## orthorhombic Hf2ZrC3 (Immm)
PBEsol results
D(E) averaged from about 0.2 eV below to about 0.2 eV above E_F: 0.146 states/eV per atom
orientationally averaged unscreened plasma frequency: 3.365 eV
orientationally averaged ρλ figure of merit: 29.50 10⁻¹⁶ Ω m²

## orthorhombic MnFePtNi (Pmmm)
r2SCAN results
remark: not the ground state
D(E) averaged from about 0.2 eV below to about 0.2 eV above E_F: 0.771 states/eV per atom
spin polarisation of the electronic states near the Fermi level: -51.75 %
largest single-site spin moment (m_max): 3.580 μ_B

## Ag
PBE results
D(E) averaged from about 0.2 eV below to about 0.2 eV above E_F: 0.273 states/eV per atom
mean Fermi speed: 14.03 10⁵ m/s
G_Hill: 28.93 GPa
aggregate Young's modulus Y (VRH): 78.64 GPa
single-crystal elastic constant C11: 113.9 GPa
single-crystal elastic constant C12: 82.71 GPa
experiment: shear modulus = 30.3 GPa (fcc), Young's modulus = 83 GPa (polycrystal, annealed, commercial purity), C11 = 124 GPa (A1, single crystal, 298 K, adiabatic), C12 = 89.7 GPa (fcc, single crystal, 298 K)

## Ni2STe (R3m), -2.4% biaxial strain in the (0001) plane
PBE+D3(BJ) results
D(E) averaged from about 0.2 eV below to about 0.2 eV above E_F: 0.560 states/eV per atom
mean Fermi speed: 5.467 10⁵ m/s
elastic strain energy: 9.925 meV per atom
mean in-plane stress σ_∥ (positive = tensile): -3.707 GPa

## monoclinic BaBiO3 (C2/m)
AM05 results
D(E) averaged from about 0.2 eV below to about 0.2 eV above E_F: 0.071 states/eV per atom

## Li2Ag4PtNi (R-3m)
PW91 results
D(E) averaged from about 0.2 eV below to about 0.2 eV above E_F: 0.362 states/eV per atom

## AlB2-type ScB2 (P6/mmm), at 6 GPa
PBE results
D(E) averaged from about 0.2 eV below to about 0.2 eV above E_F: 0.304 states/eV per atom
mean Fermi speed: 6.055 10⁵ m/s
orientationally averaged unscreened plasma frequency: 5.641 eV
basal-plane Drude plasma energy ħω_p: 5.780 eV
unscreened plasma frequency along c: 5.352 eV
orientationally averaged ρλ figure of merit: 9.793 10⁻¹⁶ Ω m²

## IrSi (F-43m), at 12 GPa
PBEsol results
D(E) averaged from about 0.2 eV below to about 0.2 eV above E_F: 0.341 states/eV per atom
mean Fermi speed: 8.955 10⁵ m/s

## TaSiCSn (Pmm2), -0.8% biaxial strain in the (001) plane
PBEsol results
D(E) averaged from about 0.2 eV below to about 0.2 eV above E_F: 0.512 states/eV per atom
mean Fermi speed: 4.006 10⁵ m/s
mean in-plane stress σ_∥ (positive = tensile): -1.900 GPa

## orthorhombic AsFeO2S (Pmm2)
rev-vdW-DF2 results
D(E) averaged from about 0.2 eV below to about 0.2 eV above E_F: 0.408 states/eV per atom
spin polarisation of the electronic states near the Fermi level: 28.83 %
largest single-site spin moment (m_max): 2.197 μ_B

## monoclinic Ta2WCN2 (Pm), ε_biax = -1.2% in the (010) plane
PBE results
D(E) averaged from about 0.2 eV below to about 0.2 eV above E_F: 0.134 states/eV per atom
elastic strain energy: 7.701 meV per atom
mean in-plane stress σ_∥ (positive = tensile): -8.473 GPa

## Ag3AuCu2Sn2 (Amm2), -2.25% biaxial strain in the (001) plane
rSCAN results
D(E) averaged from about 0.2 eV below to about 0.2 eV above E_F: 0.251 states/eV per atom
mean in-plane stress σ_∥ (positive = tensile): -2.316 GPa

## cubic VAg3 (Pm-3m), under uniaxial strain of +1% in the [111] direction, other dimensions fixed
PBEsol results
D(E) averaged from about 0.2 eV below to about 0.2 eV above E_F: 0.715 states/eV per atom
mean Fermi speed: 3.327 10⁵ m/s
spin polarisation of the electronic states near the Fermi level: 40.37 %
largest single-site spin moment (m_max): 2.997 μ_B

## NiCuAl6 (P-6m2), at 12 GPa
PBEsol results
D(E) averaged from about 0.2 eV below to about 0.2 eV above E_F: 0.447 states/eV per atom

## NbSe2, sheet, +2.4% uniaxial strain in its plane, at right angles to a shortest lattice vector
GFN1-xTB (tight binding) results
D(E) averaged from about 0.2 eV below to about 0.2 eV above E_F: 1.152 states/eV per atom
elastic strain energy: -22.44 meV per atom
σ_2D (uniaxial, tensile positive): -0.791 N/m

## Pb2TiNbO6 (P4/mmm), at 10 GPa
rev-vdW-DF2 results
D(E) averaged from about 0.2 eV below to about 0.2 eV above E_F: 0.222 states/eV per atom